Calculated properties

RuFeIr3 (space group C2/m)
functional: HSE06
computed band gap: 0.0 eV

Ca2GeP2(100) surface (space group Cmc2_1), d_slab = 5.7 Å
functional: HSE06
computed band gap: 0.0 eV

BaRu2AsP (space group I4mm), neutral point defect P_i, 25-atom supercell
functional: HSE12s
density of states within about 0.4 eV of the Fermi level: 0.260 states/eV per atom

Ga6N2PAs3 (space group P1), neutral point defect O_i, 24-atom cell, chemical potentials of the pure elements
functional: r2SCAN
formation energy: -1.6 eV

PtNi3GeSi3 (space group R3), point defect Sb_Ge, 1/4 substitution
functional: r2SCAN
substitution energy: -0.4 eV

Y3ScAg2(101) surface (space group P4/mmm), d_slab = 10.2 Å
functional: r2SCAN+D3(BJ)-ATM
surface energy: 1.3 J/m2

Ca2AlGaO5 (space group P1)
functional: PBEsol
volume: 12 Å³/atom

CsHS2O7 (space group P-1), point defect P_O (site 7 of 7), 1/28 substitution
functional: vdW-DF2
net spin moment of the cell: 1.008 μB
largest spin moment on one atom: 0.401 μB

Mn2Fe4Ni (space group R-3m)
functional: PBEsol
formation energy: 0.0 eV/atom

HfZr2MoC4 (space group R3m), (11-20) surface, 6.5 Å film
functional: HSE06
work function: 3.2 eV

Y3Ru2Al9 (space group Immm), neutral point defect Al_Y (17-fold site), 28-atom cell, chemical potentials of the pure elements
functional: PBEsol
formation energy: 2.3 eV

L12 TiPt3 (space group Pm-3m), Gd substituting for Ti, 1 in 8
functional: SevenNet-0 (machine-learned potential)
substitution energy: -0.2 eV

YPt2Zn (space group P4/mmm), neutral Pt vacancy, 32-atom cell
functional: PBEsol
density of states within about 0.4 eV of the Fermi level: 0.288 states/eV per atom

Hf3Zr2TiN6 (space group P-3m1), point defect O_N (site 2 of 3), 1/24 substitution
functional: r2SCAN
density of states within about 0.4 eV of the Fermi level: 0.317 states/eV per atom

Cs2MgI4 (space group I4/mmm)
functional: HSE06
volume: 47 Å³/atom

SrRhGeSi2 (space group I4mm), point defect Cu_Si, 1/10 substitution
functional: r2SCAN
substitution energy: 1.0 eV